{"formula": "monoclinic PdPt2IrSi4", "sg": "Pm, monoclinic", "xc": "DFT-PBE", "avg. NN distance at the Pd site (10 neighbors) [angstrom]": 2.698}
{"formula": "monoclinic Pt3PdGe2Si2", "sg": "Pm, monoclinic", "xc": "DFT-PBE", "avg. NN distance at the Pd site (10 neighbors) [angstrom]": 2.739}
{"formula": "monoclinic Pd2Pt2GeSi3", "sg": "Pm, monoclinic", "xc": "DFT-PBEsol", "avg. NN distance at the Pd site (10 neighbors) [angstrom]": 2.671}
{"formula": "monoclinic Pd4SiGe3", "sg": "Pm, monoclinic", "xc": "DFT-PBE", "avg. NN distance at the Pd site (10 neighbors) [angstrom]": 2.750}
{"formula": "PtPd3GeSi3", "sg": "Pm", "xc": "DFT-PBEsol", "avg. NN distance at the Pd site (10 neighbors) [angstrom]": 2.670}